crystal, system, method, remark, ⁴⁷Ti isotropic hyperfine coupling constant [MHz]
ferroelectric orthorhombic hafnium dioxide, "C substituting for O adjacent to Ti substituting for Hf (C(O)–Ti(Hf)), charge -1, spin 1/2, on the O site with 3 Hf at a mean 2.10 Å, about C1 symmetry, nucleus: Ti with 1 C at 1.89 Å and 6 O at 2.07 to 2.38 Å, part of the defect, 1.89 Å from the atom with the most spin", DD-PBE0 on HSE06 geometries, "transition-metal guests' couplings missed their lab check; this charge is never the stable one; much of the isotropic part may be the PAW potential's error; the electron may be partly the host's own; the orbital term is left out, and may be large", 2.15